DFT results

crystal	symmetry	system	method	Ir isomer shift relative to Ir metal [mm/s]
CaScIr	P4/nmm	193Ir Mössbauer parameters	DFT-r2SCAN	2.64